First-principles data

Q: What does r²SCAN+rVV10 give for a top Ni atom (originally bonded to 5 F) carrying 2 Me2amd (the surface has 2 F fewer; Me2amd = N,N'-dimethylacetamidinate) on NiF2 surface with (110) orientation (1.20 nm² slab cell) (remark: crowded by its periodic images)?
A: The Bader charge on Ni is 1.36 e, the total Bader charge of the ligands is -0.95 e, the outward displacement Δz of the nickel atom is 0.67 Å, the shortest bond length between the Ni atom and the surface is 2.01 Å and the remaining surface coordination of the Ni atom, ligands excluded is 2.